DFT results

| compound | symmetry | method | result | experimental value |
|---|---|---|---|---|
| CoS2 | Pnma | DFT-HSE06 | computed smallest direct band-gap energy E_g,dir 1.19 eV; computed band gap with SOC 0.84 eV; computed smallest same-k valence-to-conduction gap with SOC 1.19 eV | CoS2 (Pa-3): band gap 0 eV (a metal, no gap) |
| C14H18N4O12Zn | P-1, No. 2 | DFT-HSE06 | computed smallest direct band-gap energy E_g,dir 3.94 eV; computed band gap with SOC 3.83 eV | - |